Tl3SmHo2S6 (C2/m); r2SCAN+rVV10; effective mass of electrons 1.10 m₀
Cd1 Cs2 S4 Zr1 (Fddd); r2SCAN+rVV10; effective mass of electrons 0.47 m₀
Pt1 S2 (R-3m); r2SCAN+rVV10; effective mass of electrons 0.43 m₀
H10 Mn3 N4 O2 S8 Sb4 (P-1); r2SCAN+rVV10; effective mass of electrons 0.83 m₀
Au2 Bi1 Rb4 Sb1 (Amm2); r2SCAN+rVV10; effective mass of electrons 0.45 m₀
F8 Na2 Rb1 Sn1 (P2/m); DFT (r2SCAN); effective mass of electrons 30.00 m₀
C18H12CuN6S4 (P-1); r2SCAN+rVV10; effective mass of electrons 20.00 m₀
Ca1 O6 V4 (P21/m); r2SCAN+U; effective mass of electrons 3.00 m₀
AlVO4-type AlPO4 (P-1); DFT (r2SCAN); effective mass of electrons 0.50 m₀
At2 H1 La1 (P63/mmc); r2SCAN+rVV10; effective mass of electrons 1.30 m₀
Mg2 Ni3 O8 (P63mc); r2SCAN+U; effective mass of electrons 1.80 m₀
Li5 Mo1 O5 (C2/m); r2SCAN+U; effective mass of electrons 1.40 m₀
Br2 Mn1 S6 (C2/m); r2SCAN+rVV10; effective mass of electrons 0.81 m₀
Bi2IrS4Br (C2/m); r2SCAN+rVV10; effective mass of electrons 0.48 m₀
LiCuNp2O2Te2 (P-4m2); DFT (r2SCAN); effective mass of electrons 2.80 m₀
Rb5Cl2F3 (C2/m); r2SCAN+rVV10; effective mass of electrons 0.47 m₀